Computed values

| crystal | space group | case | method | ionization energy [eV] |
|---|---|---|---|---|
| PtSr₂O₃ | #44 | (001) surface plane | r²SCAN+rVV10 | 2.49 |
| MoBiCaNaO₆ | #4 | (201̄) surface plane | DFT-r2SCAN | 5.39 |
| Fe₂CaBaO₅ | #123 | (101) surface plane | r²SCAN+U | 3.80 |
| GeAs₂O₅ | #60 | (001) surface plane | DFT-r2SCAN | 5.98 |
| BaCN₂ | #161 | (112̄0) surface plane | DFT-r2SCAN | 4.19 |
| ZrSrBaO₄ | #113 | (001) surface plane | DFT-r2SCAN | 3.77 |
| LaHI₂ | #194 | (0001) surface plane | r²SCAN+rVV10 | 6.70 |
| V₂PdO₆ | #2 | (010) surface plane | r²SCAN+U+rVV10 | 7.42 |
| WO₃ | #62 | (010) surface plane | DFT-r2SCAN | 9.01 |
| Al₂HgSiAs₄ | #82 | (100) surface plane | r²SCAN+rVV10 | 5.32 |
| chalcopyrite MgSiAs2 | I-42d | (110) surface | r²SCAN+rVV10 | 5.49 |
| ZnBe3Se4 | Pmn21 | (230) surface | DFT-r2SCAN | 6.23 |
| MgAlBO4 | Pnma | (010) surface | r²SCAN+rVV10 | 5.11 |
| Sc₃Au₂AgO₆ | #12 | (131̄) surface plane | DFT-r2SCAN | 5.26 |
| wurtzite MgTe | P63mc | (10-10) surface | r²SCAN+rVV10 | 6.08 |
| wurtzite BeO | - | (101̄0) surface plane | r²SCAN+U | 7.35 |